Crystal & Symmetry & Case & Functional & Result \\
\hline
ordered Cd0.25Zn0.75S0.875Se0.125 & No. 156 & -1.6% equibiaxial strain in (0001) & PBEsol & E_strain 4.983 meV/atom \\
ordered Ba0.5Sr0.5HfO3 & No. 123 & -1% equibiaxial strain in (001) & PBEsol & E_strain 3.895 meV/atom; mean in-plane stress σ∥ (positive = tensile) -4.239 GPa \\
tetragonal ZrO2 & - & +3% equibiaxial strain in (001) & PBE & E_strain 31.56 meV/atom; mean in-plane stress σ∥ (positive = tensile) 14.29 GPa \\
MgNaKF4 & No. 107 & biaxially strained by -3.6% in the (001) plane, cell otherwise fixed & revPBE+D3(BJ) & conduction-band effective mass 0.57 m0 \\